## Ni2MnAl intermetallic (Fm-3m, cubic)
r2SCAN results
nearest neighbours (Ni–Al): 2.50 Å
nearest neighbours (Ni–Mn): 2.50 Å

## Sc3RuGa3 intermetallic (C2/m, monoclinic)
r2SCAN results
width of hyperbolic range: 0.00 eV
mean interband ε2 from 800 to 2500 nm: 36

## BaGaAl intermetallic (P-6m2, hexagonal)
r2SCAN results
elastic constant (C11): 89.1 GPa
elastic constant (C12): 25.9 GPa
elastic constant (C13): 18.1 GPa
elastic constant (C33): 64.4 GPa
elastic constant (C44): 25.1 GPa

## Ni5GaSb (P4/mmm)
r2SCAN results
bulk modulus: 169 GPa

## LaCu3Zn2 (P6/mmm)
r2SCAN results
states at the Fermi level: 0.52 per eV per atom

## Ca2InF7 (calcium indium fluoride) (P21/c, monoclinic)
r2SCAN results
energy above hull: 3 meV/atom
cohesive energy: 4.94 eV/atom
density: 4.40 g/cm³

## Ta3Ru2Rh intermetallic (P4/mmm, tetragonal)
r2SCAN results
states at the Fermi level per eV per atom of its element (Ta 5d): 0.75
states at the Fermi level per eV per atom of its element (Ru 4d): 0.35
states at the Fermi level per eV per atom of its element (Rh 4d): 0.35

## GeMnSe3 (P21/m, monoclinic)
r²SCAN+rVV10 results
magnetic moment: 0.67 μB per atom